At the r2SCAN+D3(BJ) level, an InLiO6Si2(001) slab in C2/c (10.1 Å slab) shows an electron affinity χ of 3.91 eV.